When the gallium–vacancy complex (Ga_Zn–Va_O) in IGZO in P2/m, #10 (ordered-cation cell, O site, neighbours 2 Ga + 2 Zn, d_avg = 1.99 Å, M = 1 μB (q = +2), M = 0 μB (q = +1), metastable at q = +2) is calculated with DD-r²SCAN (remark: one charge is never the lowest (negative U); the pair isn't bound at some charges), the mass-weighted displacement ΔQ between charge states +2 and +1 is 4.93 amu^½ Å and the maximum atomic displacement between charge states +2 and +1 is 0.30 Å.